DFT results

Compound & Symmetry & System & Theory & Remark & Result \\
\hline
Hf3TaMn4 & P4/mmm, tetragonal & Nb at the Ta position, site fraction 1/4 & PBEsol & - & spin polarisation near the Fermi level -24.43 % \\
CeCuOTe & P4/nmm, tetragonal & - & PBEsol & - & spin polarisation near the Fermi level 98.55 %; maximum site-projected spin moment 0.826 Bohr magnetons \\
BaAg2IrF8 & P2/m & neutral Cu interstitial, 36-atom cell & r2SCAN & - & spin polarisation near the Fermi level -47.53 %; net spin magnetisation per cell 2 Bohr magnetons; maximum site-projected spin moment 0.455 Bohr magnetons \\
(100) EuCuGa3 surface & I4mm, tetragonal & d_slab = 4.2 Å & PBEsol & not the ground state & spin polarisation near the Fermi level 35.27 %; maximum site-projected spin moment 6.805 Bohr magnetons \\
(110) Fe2AlSi surface & P4/mmm, tetragonal & d_slab = 3.9 Å & HSE06 & doubtful & spin polarisation near the Fermi level -20.26 % \\
BaGdO3 & R-3c, rhombohedral & neutral Gd vacancy, supercell size: 30 atoms & HSE06 & - & spin polarisation near the Fermi level 99.76 %; net spin magnetisation per cell 26 Bohr magnetons; maximum site-projected spin moment 6.804 Bohr magnetons \\
Ba3ZrRu2O9 & P63/mmc & Mn substituting for Ru, 1 in 4 & r2SCAN+rVV10 & - & spin polarisation near the Fermi level -70.39 %; net spin magnetisation per cell 1 Bohr magnetons; maximum site-projected spin moment 2.578 Bohr magnetons \\
Fe3Ge & Pm-3m & - & PBEsol & doubtful & spin polarisation near the Fermi level -54.29 % \\
FeCoTe4 & P2/m & sheet, 1 layer & HSE06 & doubtful & spin polarisation near the Fermi level 15.16 % \\
Sc3Ir2Co & P-3m1, trigonal & - & HSEsol & doubtful: the average over energy may be far from the value at the Fermi level itself, and can even change the other way & spin polarisation near the Fermi level 4.66 % \\
VMnFeAl & F-43m & Sn substituting for Al, 1 in 8 & SCAN+rVV10 & doubtful: the cells may be in different spin or electronic states, so their differences needn't come from the stated change & spin polarisation near the Fermi level -94.29 %; maximum site-projected spin moment 1.435 Bohr magnetons \\
Ce2Pd2In & P4/mbm & (100) surface, 3.8 Å film & PBEsol & doubtful & spin polarisation near the Fermi level 77.77 % \\
Fe5PtPdNi3 & Amm2 & (010) surface, 5.4 Å film & HSE06 & doubtful & spin polarisation near the Fermi level -22.24 % \\
TaCo5Cu2 & I4/mmm, tetragonal & - & BEEF-vdW & - & spin polarisation near the Fermi level -57.64 %; maximum site-projected spin moment 1.424 Bohr magnetons \\
Pd9NiIn2 & P4/mmm & - & HISS & doubtful & spin polarisation near the Fermi level -27.83 %; maximum site-projected spin moment 1.019 Bohr magnetons \\
(0001) Co2Ni3Cu surface & P-3m1, trigonal & d_slab = 6.1 Å & r2SCAN+rVV10 & doubtful & spin polarisation near the Fermi level -81.26 % \\
Y6MnSn2 & P-62m & (10-10) surface, 20.9 Å film & r2SCAN & doubtful & spin polarisation near the Fermi level -61.29 % \\
Ag5Cu3 & C2/m & Mn substituting for Cu (12-fold site), 1 in 9 & PBEsol & - & spin polarisation near the Fermi level -12.99 %; net spin magnetisation per cell 4.161 Bohr magnetons; maximum site-projected spin moment 3.781 Bohr magnetons \\
(100) Fe2CoNi3 surface & Cmmm, orthorhombic & d_slab = 6.9 Å & HSE06 & doubtful & spin polarisation near the Fermi level -15.99 % \\
(110) Heusler DyPd2Sn surface & - & d_slab = 9.5 Å & PBEsol & doubtful & spin polarisation near the Fermi level -75.79 % \\
Cr2Se3 & P-31c & - & PBEsol & doubtful: the average over energy may be far from the value at the Fermi level itself, and can even change the other way & spin polarisation near the Fermi level 72.44 % \\
Fr2CuF6 & Fm-3m & neutral O interstitial, 36-atom cell & PBEsol & - & spin polarisation near the Fermi level 75.45 %; net spin magnetisation per cell 2 Bohr magnetons; maximum site-projected spin moment 2.014 Bohr magnetons \\
Cu6ZnO8 & Fm-3m, cubic & Mn at the Zn position, site fraction 1/4 & r2SCAN & - & spin polarisation near the Fermi level 0.16 %; maximum site-projected spin moment 3.869 Bohr magnetons \\
Ba3LaFe2O9 & P-3m1 & neutral La-on-Ba antisite (12-fold site), 30-atom cell & N12 & - & spin polarisation near the Fermi level -91.40 %; net spin magnetisation per cell 8.999 Bohr magnetons; maximum site-projected spin moment 1.797 Bohr magnetons \\